Computed values

crystal, symmetry, case, functional, remark, result
amorphous InGaZnO4 with a low mass density of 5.24 g cm⁻³, -, "Ga atom (bonded to 4 O; 3.33 Å from the defect) at interstitial H (charge +1; as a hydroxyl; nearest metals Ga at 2.4 Å, Zn at 2.4 Å, In at 3.1 Å, Ga at 3.3 Å and Ga at 3.3 Å)", r²SCAN, "not checked against measurements; a learned potential made the glass; without the cell's charged background, about 0.2 eV higher per unit of positive charge; with the core hole its sign may differ", initial-state Ga 1s binding-energy shift (relative to its element's mean in the defect-free film) -0.04 eV; initial-state Ga 1s binding-energy shift (relative to the same atom without the defect) -0.11 eV
gaseous n-C6H14, -, name: hexane, ωB97M-V//ωB97X-D3(BJ), -, change in the cation's energy on relaxing from the neutral's geometry -0.87 eV
YPdGa2, "Cmcm, orthorhombic", "at the r2SCAN equilibrium geometry, lattice constants ordered a < c < b", PBEsol + Boltzmann transport with a constant relaxation time, the same calculation in r2SCAN missed its lab check on Hall coefficients for a constant mean free path, ordinary weak-field Hall coefficient at 295 K (negative if electron-like) (field along a) 2.16 ×10⁻¹⁰ m³/C; ordinary weak-field Hall coefficient at 295 K (negative if electron-like) (field along b) 7.66 ×10⁻¹⁰ m³/C; ordinary weak-field Hall coefficient at 295 K (negative if electron-like) (field along c) 4.67 ×10⁻¹⁰ m³/C; ordinary weak-field Hall coefficient at 295 K (negative if electron-like) (averaged over directions) 4.83 ×10⁻¹⁰ m³/C
AlAs, F-43m, "Mn on Al's site at the intrinsic stacking fault on (111), charge -1", PBEsol on r²SCAN geometries, not checked against measurements, "segregation energy (on the site nearest the fault plane, negative if bound, from the side of the polar fault on which the guest's energy is lower) 0.024 eV; segregation energy (on the lowest site near the fault, negative if bound, from the side of the polar fault on which the guest's energy is lower) -0.007 eV"
monoclinic polymorph of HfO2 (space group P21/c), -, "epitaxially strained to the (011) plane of the polar phase at -3% biaxial strain, in its own lowest-energy orientation", HSE06 on r²SCAN+rVV10 geometries, not checked against measurements, calculated band gap 5.9 eV
S on Ga's site in free-standing monolayer GaS, -, -, rev-vdW-DF2, such values missed their lab check, transition level above valence band (-1/-2) 2.77 eV; transition level below conduction band (-1/-2) -0.34 eV; transition level relative to the vacuum level (-1/-2) -3.68 eV
beryllium telluride, "F-43m, cubic", "slip by 1/6[11-2] on the (111) plane, glide-set slip", r²SCAN, -, slip vector length 2.310 Å
alpha-quartz SiO2, P3221, "F on O's site next to P on Si's site, charge +1, spin 1/2, about C1 symmetry, nucleus: O with 2 Si at 1.62 Å, 2.77 Å from the atom with the most spin", HSE, this charge is never the stable one, isotropic ¹⁷O hyperfine coupling a -60.2 MHz; axial ¹⁷O hyperfine coupling b (A∥ = a + 2b) -10.7 MHz; quadrupole coupling eQVzz/h of ¹⁷O -5.19 MHz; field-gradient asymmetry η 0.41; net spin on the atom (in its Voronoi cell) 0.081 electrons; net s spin on the atom (in its PAW sphere) 0.007 electrons
amorphous oxide with a metal composition of In:Ga:Zn = 1:1:4, -, "O atom (bonded to 1 In and 3 Zn; 3.35 Å from the defect) at an O vacancy (charge +2; the missing O was bonded to 1 In, 1 Ga and 2 Zn; nearest metals Zn at 1.7 Å, Zn at 2.1 Å, Ga at 2.3 Å, In at 2.7 Å and Zn at 3.1 Å)", HSE06 on r²SCAN geometries, such values missed their lab check; a learned potential made the glass, quadrupole coupling C_Q of ¹⁷O -2.20 MHz
gaseous SrMe⁻, -, "singlet, anion of: methylstrontium", ωB97X-D3(BJ), -, Sr-C distance 2.575 Å
ferroelectric o-phase (Pca21) HfO2 (001) layer between two grounded Pt (111) contacts, -, "8 cation monolayers, single-domain state, abrupt contacts to face-centred cubic Pt strained onto the film, P defined relative to centrosymmetric cubic fluorite", TASK on r²SCAN+rVV10 geometries, the same calculation in HSE06 missed its lab check; the electrode is strained by up to 6.2%; an electrode reconstructed, electron barrier (interface that the polarization points away from) 3.70 eV; electron barrier (interface that the polarization points toward) 3.98 eV; hole barrier (interface that the polarization points away from) 2.16 eV; hole barrier (interface that the polarization points toward) 1.88 eV
"clean (010)-oriented NiSi surface (Pnma convention, b shorter than a and c)", -, "surface Ni atom (bonded to 4 Si, and to Cl of the adsorbate; 0.2 Å above the adsorbate-free surface's top heavy atom) beside intact adsorbed AlCl3, coverage 0.89 × 10¹⁴ cm⁻²", PBEsol ΔSCF on r²SCAN+rVV10 geometries, "its lab check passed, but had no case like this; the thin slab distorts; the surface is metastable, as it has a lower form", core-level Ni 2p3/2 binding-energy shift (relative to the substrate's own line) -0.81 eV
neutral Si–O bond hydrolysis in Si(OSiH3)2Cl–OSiH3 (SiO2 cluster model) in water, -, "neat H₂O, associative path, 3 added explicit H₂O", ωB97M-V/SMD//B3LYP-D4, this method missed its lab check; the change with temperature is unreliable, "Gibbs energy barrier at 80 °C (largest rise from the reactants or any minimum reached first) 78.0 kJ/mol; log10 of the Eyring rate per bond in s⁻¹ (80 °C, in pure water) 1.3; Gibbs energy barrier at 160 °C (largest rise from the reactants or any minimum reached first) 93.8 kJ/mol; log10 of the Eyring rate per bond in s⁻¹ (160 °C, in pure water) 1.6"
MoOCl(OH) → MoCl(OH) + O (gas phase), -, -, B2GP-PLYP-D3(BJ)//ωB97X-D3(BJ), not checked against measurements, bond dissociation energy at 0 K 6.91 eV
tantalum metal, "Im-3m, cubic", La_Ta at the unstable stacking fault along the 1/2[1-11] slip path on (110), PBEsol on r²SCAN geometries, not checked against measurements, "segregation energy (on the site nearest the fault plane, negative if bound) -0.428 eV"
amorphous In-Ga-Zn oxide (In:Ga:Zn = 2:3:1), -, "Ga atom (bonded to 4 O; 3.35 Å from the defect) at interstitial H (charge +1; as a hydroxyl; nearest metals Ga at 2.6 Å, Zn at 2.6 Å, Ga at 2.6 Å, Ga at 2.9 Å and Ga at 3.3 Å)", HSE06 on r²SCAN geometries, such values missed their lab check; a learned potential made the glass, quadrupole coupling C_Q of ⁷¹Ga -12.8 MHz
*Al(CH3)F2 → *Al(CH3)F + *F over Rh(211), -, -, harmonic transition-state theory on optB88-vdW//rev-vdW-DF2, the same calculation in rev-vdW-DF2 missed its lab check on barriers, "log10 of the forward rate constant in s⁻¹ (200 °C) 2.9; log10 of the forward rate constant in s⁻¹ (300 °C) 4.7; log10 of the forward rate constant in s⁻¹ (400 °C) 5.9; log10 of the backward rate constant in s⁻¹ (300 °C, per site at unit coverages) 11.1; log10 of the reaction probability per collision from the gas (300 °C) 0.0"
β-Si3N4(0001) with 6.0 NH2 and 6.0 NH per nm², -, "reaction N-SiH2(NEt2)* + H → N-SiH2(NEtCHMe)* + H2 (hydrogen abstraction by a radical; following N-H* + SiH2(NEt2)2 → N-SiH2(NEt2)* + HNEt2; the grafted Si is bonded to one NH of the surface), 1.50 nm² cell", HSE06-D3(BJ)//r²SCAN+rVV10, not checked against measurements; no saddle was found, "overall barrier (largest rise from any state to a later one, desorption included) 0.06 eV"
amorphous In-Zn oxide (In:Zn = 1:3), -, "O atom (bonded to 1 In and 3 Zn; 3.02 Å from the defect) at an O vacancy holding one H (charge +1; as H on metal; the missing O was bonded to 2 In and 2 Zn; nearest metals In at 2.1 Å, Zn at 2.2 Å, In at 2.5 Å, Zn at 2.7 Å and Zn at 2.7 Å)", r²SCAN, such values missed their lab check; a learned potential made the glass, quadrupole coupling C_Q of ¹⁷O 1.08 MHz; field-gradient asymmetry η 0.82
random bcc W0.75V0.25 alloy, -, -, r²SCAN, -, lattice constant a 3.124 Å; mean V-V bond length 2.688 Å; mean V-W bond length 2.693 Å; mean W-W bond length 2.716 Å
clean Ge(001)-(2×1) surface, -, "reaction As (second layer) + Ge (top layer) → As (top layer) + Ge (second layer) (direct exchange between the top two layers; the two bonded atoms swap places directly, with no adatom or vacancy to help), slab model with a 2.56 nm² lateral cell", r²SCAN+rVV10, not checked against measurements, reaction energy -0.52 eV
single F-for-O substitution in an amorphous oxide with cation composition In:Ga:Zn = 3:2:1, -, "for EF at the conduction band minimum and ½F2 and ½O2 reservoirs, at the oxygen site formerly bound to gallium at 1.98 and 2.11 Å and indium at 2.12 and 2.19 Å", HSE06 (relaxed in HSE06), a learned potential made the glass; not checked against measurements; one site in one model, formation energy (charge +1) -0.83 eV
InGaZnO4 (space group R3m) doped with 1.4×10²¹ cm⁻³ Nb on 11.1% of the Zn sites, -, "non-SOC calculation, crystal with distinct Ga and Zn layers, ordered array of charge-neutral dopants, undoped lattice constants from r2SCAN", r²SCAN, not checked against measurements, calculated band gap of the undoped host 1.749 eV
amorphous In2O3 (a-In2O3), -, "O atom (bonded to 3 In; 3.57 Å from the defect) at interstitial H (charge +1; as a hydroxyl; nearest metals In at 2.7 Å, In at 2.8 Å, In at 3.1 Å, In at 3.2 Å and In at 3.2 Å)", r²SCAN, "not checked against measurements; a learned potential made the glass; includes a lasting rearrangement of the glass; without the cell's charged background, about 0.2 eV higher per unit of positive charge; with the core hole its sign may differ", initial-state O 1s binding-energy shift (relative to its element's mean in the defect-free film) 0.34 eV; initial-state O 1s binding-energy shift (relative to the same atom without the defect) 0.20 eV
zinc-blende aluminium phosphide, "F-43m, cubic", Sb replacing P, HSE, not converged with the cell's size, zero phonon line (electron capture at charge +1) 2.13 eV; relaxation energy (electron capture at charge +1) 0.29 eV; mean phonon energy (electron capture at charge +1) 44 meV; lower bound on the Huang Rhys factor (electron capture at charge +1) 6.7; classical barrier to nonradiative capture (electron capture at charge +1) 2.86 eV; emission peak if radiative (electron capture at charge +1) 1.84 eV
gaseous NF2Br⁻, -, "doublet, in loosely held pieces, anion of: bromodifluoroamine", ωB97X-D3(BJ), -, zero-point energy 0.180 eV
H out-diffusion at the Si-terminated tetragonal WSi2(112) surface, -, "1.2 H atoms/nm², from the most stable subsurface site within 2.15 Å of the surface to the most stable surface site, tunneling neglected", BEEF-vdW + harmonic transition-state theory on rescaled rev-vdW-DF2 geometries and vibrations, not checked against measurements, log10 of the rate constant in s⁻¹ (200 °C) 7.6; log10 of the rate constant in s⁻¹ (300 °C) 8.6; log10 of the rate constant in s⁻¹ (400 °C) 9.4
isolated neutral As–Bi diatomic system, -, "lowest electronic state found, relative to the separated-atom limit", scalar-relativistic LDA, not checked against measurements, interaction energy (0.8 Å apart) 613.4 eV; interaction energy (0.9 Å apart) 375.6 eV; interaction energy (1 Å apart) 232.7 eV
"Al,Ti-codoped polar orthorhombic (Pca2_1) Hf0.5Zr0.5O2 with Al on 12.5% and Ti on 6.25% of the cation sites and compensating vacancies on 3.12% of the O sites", -, "σ = 0, single SQS configuration, Hf13Zr13Al4Ti2O62", GGA-PBEsol, not checked against measurements; a more distorted form of the stress-free polar phase is lower, calculated band gap (counting any defect levels) 2.8 eV
reaction CN* → C* + N* on Si-terminated MnP-type RhSi(011) (axes b < a < c), -, -, harmonic transition-state theory on rev-vdW-DF2, "this method missed its lab check on barriers; the barrier may be too low, as DFT didn't follow the whole path", "log10 of the forward rate constant in s⁻¹ (200 °C) -22.5; log10 of the forward rate constant in s⁻¹ (300 °C) -16.6; log10 of the forward rate constant in s⁻¹ (400 °C) -12.4; log10 of the backward rate constant in s⁻¹ (300 °C, per site at unit coverages) 1.6"
Mo_4 cluster adsorbed on a freestanding MoS2 monolayer with a top-side S vacancy concentration of 1/16, -, no reaction with the surface, GGA-PBEsol, the same calculation in r2SCAN+rVV10 missed its lab check; rests on an intact structure that is metastable against reacting with the surface; the flat form isn't level, energy of the heaped or upright form less the flat-lying form -0.17 eV
iridium, "Fm-3m, cubic", "random substitution of iridium by copper, mean over directions with stationary atoms, 2.9 defects for every 100 sites of the host lattice", LDA + Kubo-Greenwood on PBEsol geometries, not checked against measurements, residual resistivity 10.1 μΩ cm; residual resistivity per defect concentration 3.5 μΩ cm per % of sites